First-principles data

PtCu₃ (Pm3̄m, No. 221) by DFT (PBE) => electronic density of states near the Fermi level (within about 0.2 eV) 0.449 states/eV per atom
TiNbGe₂Si₂ (100) (C2, No. 5), 8.5 Å film by revPBE => electronic density of states near the Fermi level (within about 0.2 eV) 0.576 states/eV per atom
CoNiSi₂ (100) (P2₁, No. 4), 13.2 Å film by DFT (PBEsol) => electronic density of states near the Fermi level (within about 0.2 eV) 0.343 states/eV per atom
Ge₃C (R3m, No. 160) by r2SCAN meta-GGA => electronic density of states near the Fermi level (within about 0.2 eV) 0.134 states/eV per atom